{"compound": "TiHf2CN2", "space_group": "I4mm, #107", "method": "hybrid DFT (HSE06)", "calculated bandgap energy [eV]": 0.00}
{"compound": "YRuZnSi2", "space_group": "I-4m2, #119", "method": "DFT (r2SCAN)", "average volume per atom [A^3/atom]": 16.4}